| Formula | Space group | Method | Result |
|---|---|---|---|
| B₃HO₅ | P2₁ | GGA-PBE | magnetic moment per atom 0.0 μ_B/atom |
| Nb₂CuGa₃ intermetallic | Cmcm | r²SCAN | crystal density 8.58 g/cm^3; energy relative to competing phases -48 meV atom⁻¹; cohesive energy E_c 4.61 eV per atom; electronic density of states at the Fermi level N(E_F) 0.19 per eV per atom |
| TiV2Cl6 | P-31c | r²SCAN+U+rVV10 | crystal density 3.03 g/cm^3; energy relative to competing phases 63 meV atom⁻¹ |
| Li₅TaO₅ (lithium tantalum oxide) | I4̄ | r²SCANh | calculated bandgap energy 5.4 eV |
| Rb2Pt3O8 | C2/m | r²SCAN | formation energy from the elements -0.9 eV per atom |
| Cu₂ZnSnS₄ (copper zinc tin sulfide) | I4̄ | r²SCAN+rVV10 | shear modulus 32 GPa; Young's modulus E 84 GPa |
| Mn₂PSe | C2 | r²SCAN+rVV10 | crystal density 4.16 g/cm^3; cohesive energy E_c 3.78 eV per atom; electronic density of states at the Fermi level N(E_F) 0.298 per eV per atom |
| AsNTh | P4/nmm | r²SCAN | volume 18 Å3/atom |